Computed values

compound & space group & case & method & remark & result \\
\hline
bare amorphous InGaZnO$_4$ substrate & - & Cl atom (bonded to Al) of intact adsorbed AlCl3, adsorbed at a surface density of 0.86 × 10¹⁴ per cm² & r²SCAN+rVV10 & one small patch, and a learned potential made the glass & r(Cl-Al) 2.16 Å; height above the topmost non-hydrogen atom of the adsorbate-free surface 0.9 Å \\
clean Ru(0001) surface & - & C atom (bonded to 3 H and C; C-C 1.52 Å; one of 2 alike) of intact adsorbed AlEt3, adsorbed at a surface density of 0.99 × 10¹⁴ per cm² & r²SCAN ΔSCF on r²SCAN+rVV10 geometries & its lab check passed, but had no case like this; partly dissociated, with a bond stretched by over 18% & carbon 1s electron binding energy below the Fermi level after calibration against a single experimental peak 284.35 eV \\
Si(100)-(2×1), with one Cl on each dimer atom & - & reaction Cl* + AsH3 → AsH2* + HCl, 1.18 nm² cell & rev-vdW-DF2//r²SCAN+rVV10 & not checked against measurements; the gaseous product is hardly bound there & final-state energy with products adsorbed, relative to reactants at infinite separation 0.48 eV \\
alpha-quartz SiO2 & P3221 & interstitial O, charge -1, spin 1/2, about C1 symmetry, nucleus: O with 2 Si at 1.69 to 1.80 Å, part of the defect, 1.98 Å from the atom with the most spin & r²SCAN on HSE06 geometries & the sign means little, as η is near 1 & C$_Q$(¹⁷O) 6.00 MHz \\
clean Mo(110) surface & - & reaction C4H10N* → C4H9* + HN* at a full inhibitor layer of butylamine (bound by BuNH2 → C4H10N* + ½ H2; 5.9 per nm²), 1.54 nm² supercell & rev-vdW-DF2//r²SCAN+rVV10 & r2SCAN+rVV10 missed its lab check on layers' densities and losses & energy barrier 1.31 eV \\
a single Pt adatom on bare tetragonal W2N(001), of the β-Mo2N type & - & unreacted with the surface & GGA-PBEsol & the same calculation in r2SCAN+rVV10 missed its lab check; the program warned about an electronic state; the surface is metastable, as it has a lower form & adatom binding energy E$_b$, free-atom reference (positive = bound) 6.84 eV \\
monoclinic (P21/c) HfO2 & - & clamped to the polar phase's (001) plane at 0% biaxial strain, in its own lowest orientation & r²SCAN+rVV10 & - & CN_eff(Hf) 6.7; average bond length l$_{av}$ of Hf 2.125 Å; CN_eff(O) 3.4; average bond length l$_{av}$ of O 2.126 Å \\